With GGA-PBEsol, we obtain for yttrium oxide (R-3c) a relative total energy (Ia-3 phase taken as zero) of 50.56 meV atom⁻¹.